| formula | system | theory | remark | result |
|---|---|---|---|---|
| amorphous InGaZnO4 of low density (4.75 g/cm³) | O atom (bonded to 1 In, 1 Ga and 1 Zn; 3.30 Å from the defect) at interstitial H (charge -1; as H on metal; nearest metals In at 1.8 Å, Ga at 2.7 Å, Zn at 2.8 Å, Ga at 3.1 Å and In at 3.3 Å) | LAK on r2SCAN geometries | such values missed their lab check; a learned potential made the glass; usually not the lowest form at this charge | electric quadrupole coupling constant C_Q of the O-17 nucleus 4.87 MHz |
| a-SiO$_{2}$ with a surface OH coverage of 4.1 per nm² | reaction O-H* + MoOF4 → O-MoOF3* + HF at a full inhibitor layer of (dimethylamino)trimethylsilane (bound by SiMe3(NMe2) + H* → SiC3H9* + C2H7N; 2.8 per nm²), less one molecule per cell,, supercell area of 1.45 nm² | ωB97M-V//r2SCAN+rVV10 | not checked against measurements; one patch of a glass that a learned potential made; the slab has a lower form | transition-state energy referenced to the reactants at infinite separation 0.25 eV; activation barrier from the adsorbed state 1.07 eV; TS energy on the inhibited surface relative to that on the uninhibited surface, each at its best site 0.68 eV; reaction energy to the adsorbed products, relative to the separated reactants -0.56 eV; E(separated products) − E(separated reactants) 0.11 eV |